When SnGe2SiO8 in Imm2 ((100) biaxial strain, ε = -1.5%) is calculated with MACE-MPA-0 (machine-learned potential), the volume is 10 A^3/atom.